Computed values

Calculations on Ta2W2Ir (I4/mmm) with DFT (r2SCAN) yield a mass per unit volume of 18.68 g/cm3, a mean nearest-neighbor separation of 2.756 Å, a unit-cell edge length a of 3.230 Å, a lattice constant c of 15.71 Å and a mean bond length between the Ir site and its 8 nearest neighbours of 2.761 Å.
Calculations on ε-InSe (P-6m2) (+1.5% uniaxial strain along [11-20], other dimensions held) with DFT-LDA yield a lowest optical-branch frequency at the BZ center (negative for an imaginary mode) of 17.04 cm^-1.
Calculations on AgCuSn4 (P4/mmm) with DFT (PBEsol) yield a formation energy from the elements of 0.00 eV per atom.
With DFT (PBEsol), we obtain for La2 Pd1 Rh3 Ti4 (Amm2) (remark: doubtful: it relaxed to a cell whose proportions differ from the given one's by over 8%) a volume per atom of 19.5 Å³/atom.
With DFT (PBEsol), we obtain for Ge1 Si5 (Imm2) a volume per atom of 20.4 Å³/atom.
With DFT (r2SCAN), we obtain for Cr3Si-type V3Au (in the V3Ga lattice) a calculated E_gap of 0.00 eV. As measured, unstrained V3Au (A15, Pm-3n) has a band gap of 0 eV (a metal, no gap).
Calculations on cesium arsenate (P63) with DD-PBE0+SOC yield a calculated E_gap of 6.18 eV.
With DFT-LDA, we obtain for C4S6 (P21/c) a formation energy from the elements of 0.26 eV per atom.
With PET-OMAD-S (machine-learned potential), we obtain for Ta1 V2 W3 (Amm2) a G_VRH of 68.97 GPa, an E_Hill of 188.0 GPa, a Poisson's ratio (Voigt–Reuss–Hill average) of 0.363, a polycrystalline longitudinal sound velocity of 4.585 km/s, a transverse sound velocity vt of the polycrystalline aggregate of 2.127 km/s and a Debye temperature from elastic constants of 288.2 K.
With GFN1-xTB (tight binding), we obtain for Al1 As2 B3 N1 P1 (Cm) a transverse sound velocity vt of the polycrystalline aggregate of 4.356 km/s and a Debye temperature from elastic constants of 618.8 K.
With revPBE0, we obtain for Ga4BAs5 (I-4m2) (+1% uniaxial strain along [100]) a volume per atom of 21.3 Å³/atom.
Calculations on Ge3 Pd5 Pt1 (Amm2) with PET-OMat-S (machine-learned potential) yield a bulk modulus B of 151 GPa.